DFT-HSE06 run on zinc gallium tin nitride ZnGa2SnN4 (space group Pna2_1, no. 33) finished: calculated bandgap energy = 2.06 eV
DFT-r2SCAN run on KAsN2 (space group I-42d, no. 122) finished: atomic volume = 14.4 Å³ per atom
DFT-r2SCAN run on cobalt nitride Co2N (space group Pn-3m, no. 224) finished: density ρ = 6.10 g/cm3, ΔE vs. competing phases = 318 meV/atom, atomisation energy per atom = 4.43 eV/atom, total density of states (TDOS) at E_F = 0.21 per eV per atom [measured: Co2N (Pnnm): density = 7.66 g/cm³ (X-ray density)]
DFT (HSE06) run on copper cadmium oxide CuCdO2 (space group P2/c, no. 13), start: HSE06 finished: bandgap of the HSE06 calculation used as input to G0W0 = 1.05 eV
r2SCAN+rVV10 run on lanthanum iridium chloride LaIrCl (space group P4/nmm, no. 129) finished: density ρ = 8.91 g/cm3, ΔE vs. competing phases = 175 meV/atom, atomisation energy per atom = 5.92 eV/atom, total density of states (TDOS) at E_F = 0.42 per eV per atom
DFT-r2SCAN run on Li2IrTeSe5 (space group Pmn2_1, no. 31) finished: formation energy per atom = -0.58 eV/atom
r2SCAN+U run on copper indium oxide Cu3InO6 (space group Cmmm, no. 65) finished: energy of the lowest non-altermagnetic order relative to the lowest altermagnetic order = 0.0 meV per magnetic atom
r2SCAN+rVV10 run on Tl2TeO6 (space group Pbcn, no. 60) finished: net spin moment = 0.00 μB per atom
DFT-r2SCAN run on nickel aluminum germanide NiAl3Ge3 (space group P-3m1, no. 164) finished: formation energy per atom = -0.22 eV/atom
DFT-r2SCAN run on NaCl-type CrTe finished: rigidity modulus = 34 GPa, modulus of elasticity in tension = 88 GPa
r2SCAN+U run on Ca2FeRhO6 (space group P21/c) finished: calculated direct band gap = 0.20 eV
r2SCAN+rVV10 run on Al4As2Se3 (space group Pc, no. 7) finished: density ρ = 3.80 g/cm3, ΔE vs. competing phases = 8 meV/atom, atomisation energy per atom = 4.06 eV/atom
DFT-r2SCAN run on Mn-Ir-Ga compound MnIrGa (space group P6_3/mmc, no. 194) finished: calculated bandgap energy = 0.00 eV
DFT-HSE06 run on Ag3In(PO4)2 (space group C2/m, no. 12) finished: calculated bandgap energy = 2.98 eV
DFT-r2SCAN run on TiB4 (space group P63/mmc) finished: net spin moment = 0.00 μB per atom
DFT-r2SCAN run on K-Hg-Sn compound K2HgSn (space group Cmcm, no. 63) finished: bulk modulus = 15 GPa
RPBE against the same mixture run on Ti2NiB3 (space group Cmcm), compare: mixture finished: E_RPBE(compound) − E_RPBE(competing-phase mixture) = 21 meV/atom
DFT-r2SCAN run on Nb-W-Co compound NbWCo2 (space group Fm-3m, no. 225) finished: density ρ = 11.68 g/cm3, ΔE vs. competing phases = 130 meV/atom, atomisation energy per atom = 5.90 eV/atom, total density of states (TDOS) at E_F = 0.75 per eV per atom
DFT-HSE06 run on Na4CuNi2MnF12 (space group Cc, no. 9) finished: calculated bandgap energy = 2.64 eV
DFT-r2SCAN run on strontium copper sulfide SrCu2S2 (space group I4_1/amd, no. 141) finished: bulk modulus = 46 GPa
r2SCAN+U+rVV10 run on YNiO(PO4) (space group P-1, no. 2) finished: density ρ = 4.55 g/cm3
DFT-r2SCAN run on Al7O2F17 (space group C2/c, no. 15) finished: rigidity modulus = 55 GPa, modulus of elasticity in tension = 117 GPa
r2SCAN+rVV10 run on Cs4Pb8Sn (space group I4mm) finished: net spin moment = 0.00 μB per atom
DFT-r2SCAN run on manganese aluminum germanide MnAlGe2 (space group Cmcm, no. 63) finished: formation energy per atom = 0.06 eV/atom